crystal	space group	case	method	remark	result
Al(N(CH3)2)I2 adsorbed on Al/Cu-terminated η2-CuAl(001) (axes b < c < a)	-	-	rev-vdW-DF2	-	zero-point energy change on adsorption 0.03 eV; net Bader charge on the adsorbate -0.39 e; work function change on adsorption (one adsorbate per 1.23 nm²) 0.22 eV; highest harmonic wavenumber of the adsorbate 3016 cm-1
AlAs	-	Al-site Ti, net spin 1 μB at charge 0 and 2 μB at charge -1	DD-r2SCAN + one-dimensional multiphonon theory with HSE06 coupling	other routes probably dominate; such values missed their lab check badly, and real capture can be far faster	direct multiphonon capture cross-section at 300 K (electron capture at charge 0) 1.5e-24 cm²
amorphous Ga-Zn-O with Ga:Zn = 2:1	-	O atom (bonded to 1 Ga and 2 Zn; 3.32 Å from the defect) at an O vacancy (charge +2; the missing O was bonded to 3 Ga; nearest metals Ga at 2.1 Å, Ga at 2.1 Å, Ga at 2.6 Å, Ga at 2.8 Å and Zn at 2.9 Å)	r²SCAN	such values missed their lab check; a learned potential made the glass	quadrupole coupling C_Q of ¹⁷O 3.52 MHz; field-gradient asymmetry η 0.33
amorphous In-Ga-O with In:Ga = 1:5	-	O atom (bonded to 3 Ga at 1.84 to 1.95 Å), defect-free, quenched sample 6	HSE06 on r2SCAN geometries	such values missed their lab check; a learned potential made the glass	quadrupole coupling C_Q of ¹⁷O 5.60 MHz
H$_{2}$ on the Al/Sc-terminated (111) surface of Al$_{3}$Sc at an initial N(CH$_{3}$)$_{2}$ coverage of 4.3 nm⁻²	-	1.16 nm² cell	rev-vdW-DF2	-	shortest bond from adsorbate H to surface Sc 2.15 Å; H-H bond length within the adsorbate 0.80 Å
a shorted capacitor of tetragonal (P4mm) PbZr0.5Ti0.5O3 (001) between Cr(001) electrodes	-	16 cation planes thick, ending in (Zr,Ti)O2 below and PbO above, ordered alloy, bcc Cr strained to fit the film, abrupt single-domain model, polarized away from the top interface, at the interface that the polarization points toward	r2SCAN+rVV10	not checked against measurements	areal density of contacts from the film's O to the electrode's Cr 12.6 per nm²; shortest length of contacts from the film's O to the electrode's Cr 2.00 Å; mean length of contacts from the film's O to the electrode's Cr 2.01 Å; areal density of contacts from the film's Ti to the electrode's Cr 15.7 per nm²; shortest length of contacts from the film's Ti to the electrode's Cr 2.60 Å; mean length of contacts from the film's Ti to the electrode's Cr 2.69 Å
gas-phase dissociation Ti(OMe)4(OMe2) → Ti(OMe)3(OMe2) + OCH3	-	-	PBE0-D3(BJ)//ωB97X-D3(BJ)	not checked against measurements	bond dissociation energy at 0 K 3.73 eV
amorphous In-Zn oxide (In:Zn = 1:5)	-	Zn atom (bonded to 5 O; 2.55 Å from the defect) at interstitial H (charge +1; as a hydroxyl; nearest metals Zn at 2.4 Å, Zn at 2.5 Å, Zn at 2.5 Å, Zn at 2.6 Å and Zn at 2.6 Å)	LAK on r2SCAN geometries	such values missed their lab check; a learned potential made the glass; includes a lasting rearrangement of the glass	quadrupole coupling C_Q of ⁶⁷Zn 22.8 MHz
rhombohedral perovskite AlLaO$_{3}$	-	O-site N, net spin 1 μB at charge +4 and 0 μB at charge +3	DD-r2SCAN	it has rearranged away from the named sites; such values missed their lab check	relaxation energy (charge +4, from the geometry of charge +3) 1.37 eV; Huang Rhys factor (charge +4, from the geometry of charge +3) 37; effective phonon energy (charge +4, along the +4/+3 configuration coordinate) 32 meV; relaxation energy (charge +3, from the geometry of charge +4) 1.69 eV; Huang Rhys factor (charge +3, from the geometry of charge +4) 39; effective phonon energy (charge +3, along the +4/+3 configuration coordinate) 39 meV
reaction Co(tmeda)Cl2* → CoCl2* + tmeda* on Si-terminated CoSi2(111) precovered with 8.1 H per nm²	-	1.49 nm² cell, tmeda: tetramethylethylenediamine	rev-vdW-DF2	this method missed its lab check on clean surfaces' barriers; an adsorbed state may be short-lived; it may split as it lands; the layer has a lower arrangement that the search missed	activation barrier from the adsorbed reactant 0.70 eV
N$_{2}$H$_{4}$* on dmbd-precovered Ru(0001) (1.3 dmbd/nm²)	-	1.59 nm² cell, dmbd: 2,3-dimethylbutadiene	RPBE//rev-vdW-DF2	the same calculation in rev-vdW-DF2 missed its lab check on clean surfaces; the clean surface's cell may differ in width	change in adsorption energy from the clean surface (positive if weaker) 0.27 eV
Al	#225	Ru-H pair (Ru on Al's site and interstitial H), 108-site supercell, 4.41 Å apart, sharing 1 host neighbour, H beside 4 Al	RPBE on rescaled r2SCAN geometries	not checked against measurements	binding energy (positive if they attract) -0.006 eV
amorphous In-Zn oxide (In:Zn = 1:1)	-	Zn atom (bonded to 4 O; to 5 O without the defect; 3.81 Å from the defect) at interstitial H (charge +1; as a hydroxyl; nearest metals Zn at 2.2 Å, In at 2.6 Å, In at 2.7 Å, In at 2.7 Å and In at 2.9 Å)	r²SCAN	not checked against measurements; a learned potential made the glass; without the cell's charged background, about 0.2 eV higher per unit of positive charge; with the core hole its sign may differ	initial-state Zn 1s binding-energy shift (relative to its element's mean in the defect-free film) 0.32 eV; initial-state Zn 1s binding-energy shift (relative to the same atom without the defect) 0.17 eV
β-Ga$_{2}$O$_{3}$	#12	Be–vacancy defect pair ($\mathrm{Be_{Ga}}$–$\mathrm{V_{O}}$), in its lowest form at each charge	DD-r2SCAN	not checked against measurements	lowest principal value of the elastic dipole (positive if it expands the crystal) (charge -1, Fermi level at the valence band top) -12.5 eV; middle principal value of the elastic dipole (positive if it expands the crystal) (charge -1, Fermi level at the valence band top) -2.8 eV; highest principal value of the elastic dipole (positive if it expands the crystal) (charge -1, Fermi level at the valence band top) 3.0 eV
monoclinic HfO$_{2}$	#14	Y–H defect pair ($\mathrm{Y_{Hf}}$–$\mathrm{H_{i}}$), in its lowest form at each charge	HSE	the pair may not be bound; not checked against measurements	relaxation volume (charge -2, Fermi level at the valence band top) 9.8 Å³; relaxation volume (charge -2, Fermi level at the conduction band bottom) 9.6 Å³; slope of the formation energy with tensile biaxial strain in the (001) plane (charge -2, Fermi level at the valence band top) -219 meV/%; slope of the formation energy with tensile strain under uniaxial stress along [100] (charge -2, Fermi level at the valence band top) -135 meV/%
m-ZrO$_{2}$	-	Zr-site Pt, charge +2, spin 1, about C1 symmetry, nucleus: Pt with 6 O at 1.93 to 1.98 Å, part of the defect, 1.96 Å from the atom with the most spin	HSE	transition-metal guests' couplings missed their lab check; a lower, rearranged state exists; the orbital term is left out, and may be large	axial ¹⁹⁵Pt hyperfine coupling b (A∥ = a + 2b) -83.4 MHz